Formula	Symmetry	Method	Result
La6Co2In	C2/m	r2SCAN meta-GGA	avg. Bader vol. (La) 27.7 Å^3; avg. Bader vol. (Co) 22.7 Å^3; avg. Bader vol. (In) 44.2 Å^3
Li2Mn(SO4)2·2H2O	P2_1/c	r²SCAN+U+rVV10	ΔE_f -1.70 eV per atom
Ac2TiP2N6	R-3m	r2SCAN meta-GGA	n(P 3p) per atom summed over filled states 1.6; centroid of the occupied P 3p PDOS (E_VBM = 0) -5.85 eV; n(N 2p) per atom summed over filled states 4.1; centroid of the occupied N 2p PDOS (E_VBM = 0) -3.29 eV
Sc-Mg-Ag compound Sc2MgAg3	P-3m1	r2SCAN meta-GGA	ε_1 at 633 nm -4.1; ε″(633 nm) 8.1